Calculated properties

Crystal & System & Theory & Remark & Result \\
\hline
freestanding (112)-oriented tetragonal ZrO₂ (P42/nmc) thin film with a thickness of 4 cation layers & indexed on a 3.6 × 3.6 × 5.2 Å cell, bare & one-shot HSE06 on r2SCAN+rVV10 orbitals and geometries & not checked against measurements; the film left that phase as it relaxed, and what it became depends on the search; the k-mesh can miss a band edge & average ionization potential of the two surfaces 6.50 eV; Eea averaged over the two sides 1.57 eV; calculated band gap Eg (counting any surface states) 4.9 eV \\
a free-standing (011) film of 12 cation layers cut from polar orthorhombic (Pca21) Hf0.5Zr0.5O2 & polar axis c, Hf and Zr in alternate planes, with 3 H2O taken up on each face and 1 × (H⁺ taken off on the positive face and H⁺ added on the negative face) per 37 Å² cell & one-shot HSE06 on r2SCAN+rVV10 orbitals and geometries & this method missed its lab check; some molecules are loosely bound and turn easily; sensitive to the arrangement of H; the k-mesh can miss a band edge & ionisation energy from the bulk band edge (polarisation's positive face) 7.34 eV; bulk-based ionization potential (IP) of the negative polar face 7.30 eV \\
free-standing (001) nanosheet of β-Ga₂O₃ (C2/m) containing 6 layers of cations & indexed on a 12.2 × 3.0 × 5.8 Å cell, at +2% biaxial strain, bare & r2SCAN+rVV10 & not checked against measurements; the k-mesh can miss a band edge & average ionization potential of the two surfaces 8.11 eV; Eea averaged over the two sides 6.22 eV; calculated band gap Eg (counting any surface states) 1.9 eV \\
freestanding (112)-oriented tetragonal HfO₂ (P42/nmc) thin film with a thickness of 8 cation layers & indexed on a 3.6 × 3.6 × 5.2 Å cell, with 3 × (O replaced by NH) on each face per 36 Å² cell & HSE06 on r2SCAN+rVV10 geometries & not checked against measurements; sensitive to the arrangement of H; the k-mesh can miss a band edge & average ionization potential of the two surfaces 5.13 eV; Eea averaged over the two sides 0.92 eV; calculated band gap Eg (counting any surface states) 4.2 eV \\
free-standing (100)-oriented anatase TiO₂ film (I41/amd, 12 cation layers thick) & bare & r2SCAN+rVV10 & the same calculation in HSE06 missed its lab check; the k-mesh can miss a band edge & IP (bulk VBM, higher-vacuum-level side) 7.43 eV; ionization energy (IE) from the bulk VBM to the lower of the two faces' vacuum levels 7.40 eV \\
a free-standing (11-20) film of 12 cation layers cut from wurtzite (P63mc) AlN & bare & r2SCAN+rVV10 & not checked against measurements; the k-mesh can miss a band edge & average ionization potential of the two surfaces 6.11 eV; Eea averaged over the two sides 2.36 eV; calculated band gap Eg (counting any surface states) 3.8 eV \\
freestanding HfO₂ membrane with (001) faces and 6 cation layers, derived from the monoclinic P21/c polymorph & 2×1 cell, bare, doped with 2 Al for Hf and 1 O vacancy per 53 Å² cell, dopants in the second cation layer & r2SCAN+rVV10 & not checked against measurements; the k-mesh can miss a band edge & ionization energy of the surface near the dopants 6.78 eV; ionization potential on the side away from the dopants 6.88 eV; E_vac − E_CBM at the surface near the dopants 3.12 eV; EEA at the face opposite the dopant side 3.22 eV; calculated band gap Eg (counting any surface states) 3.7 eV \\
(11-20)-cut slab of B4 (wurtzite, P63mc) ZnO with 10 cationic layers and vacuum on both sides & with 1 HCl taken up on each face per 29 Å² cell & one-shot HSE06 on r2SCAN+rVV10 orbitals and geometries & this method missed its lab check; sensitive to the arrangement of H; the k-mesh can miss a band edge & depth of the bulk valence band maximum below the average of the two surface vacuum levels 8.22 eV \\
freestanding ZrO₂ membrane with (001) faces and 6 cation layers, derived from the polar oIII polymorph (Pca2_1) & polar axis c, 1×2 cell, with 2 × (OH⁻ added on the positive face and H⁺ added on the negative face), doped with 1 Sr for Zr and 1 O vacancy per 53 Å² cell, dopants in the middle layers & r2SCAN+rVV10 & not checked against measurements; sensitive to the arrangement of H; the k-mesh can miss a band edge & ionization potential (IP) on the positive-polarization side 6.51 eV; IP (P⁻ surface) 7.00 eV; P+ surface electron affinity 2.59 eV; electron affinity of the negative polar surface 3.08 eV; calculated band gap Eg (counting any surface states) 3.9 eV \\